Within transition-state theory on rev-vdW-DF2//r2SCAN+rVV10, dicarbonyl(methylcyclopentadienyl)(nitrosyl)molybdenum adsorbed on a full inhibitor layer of bis(dimethylamino)dimethylsilane (bound by SiMe2(NMe2)2 + H* → SiC4H12N* + C2H7N; 2.1 per nm²), less one molecule per cell, on amorphous SiO2 with 4.1 OH per nm² (1.45 nm² cell) (remark: not checked against measurements; one patch of a glass that a learned potential made; the reference layer relaxed to a lower form; the slab has a lower form; with estimated vibrations) is found to have an Arrhenius activation energy of molecular desorption at 250 °C of 0.54 eV, a log10 k_des (k_des in s⁻¹) for desorption of the intact molecule at 150 °C of 11.4 and a log10 k_des (k_des in s⁻¹) for desorption of the intact molecule at 250 °C of 12.7.